DFT results

Compound & Space group & System & Theory & Remark & Result \\
\hline
Sc2InC & R-3m & - & MS-B86bl & - & density of states within about 0.4 eV of the Fermi energy 0.473 states/eV per atom \\
In$_{8}$TeS$_{2}$Se$_{5}$ & Pm & - & HSE06+D3 & - & cell volume per atom 30.1 Å^3/atom \\
MnCoGa intermetallic & I4mm & (1 1 0) surface plane, film thickness 10.4 Å & HSEsol & - & calculated band-gap energy 0.00 eV \\
niobium silicide Nb$_{6}$Si$_{5}$ & C2/c & V$_{Nb}$[0] defect (5-fold site), 44-atom simulation cell, Si-rich chemical potentials & HSE & doubtful: it includes the strain energy of another functional's geometry & formation enthalpy 1.61 eV \\
CaV2O6 & C2/m & C substituting for O (site 3 of 3), 1 in 18 & AM05 & - & net spin magnetic moment per cell 2 μB \\
Ru$_{3}$Cu$_{8}$ intermetallic & C2/m & Mn$_{Ru}$ defect (next to 11 Cu and 1 Ru), 1 in every 9 substituted & r²SCAN & - & unit-cell parameter a 8.107 Å; lattice parameter b 3.696 Å; unit-cell parameter c 9.395 Å; mean dopant-site bond length (CN = 12) 2.589 Å; relative change in volume per atom 0.456 % \\
RuPt$_{2}$ intermetallic & I4/mmm & (0 0 1) surface plane, film thickness 5.8 Å & HSE & - & calculated band-gap energy 0.00 eV \\
CoNi intermetallic & C2/m & (0 0 1) surface plane, film thickness 15.1 Å & vdW-DF-cx & - & density of states within about 0.2 eV of the Fermi energy 1.139 states/eV per atom; spin polarisation in the vicinity of the Fermi level -72.92 %; maximum local spin moment 1.711 μB \\
Li$_{4}$SeO$_{5}$ & C2/c & - & HSE & - & calculated band-gap energy 4.91 eV \\
Ti$_{2}$Pd$_{2}$Au$_{2}$InAl & P$\bar{4}$m2 & Al$_{Pd}$[0] defect, pure-element reservoirs, 32-atom supercell & r²SCAN & - & formation enthalpy 1.24 eV \\
MgCd4S2Te3 & R3m & (11-20) surface, 6.6 Å film & BEEF-vdW & - & calculated band-gap energy 1.63 eV \\
NaLi$_{2}$AsO$_{4}$ & Pmn2$_{1}$ & - & r²SCAN & - & calculated widest band gap in the vicinity of the Fermi level 4.944 eV; calculated HOMO-LUMO energy gap ΔE$_{HL}$ 4.944 eV \\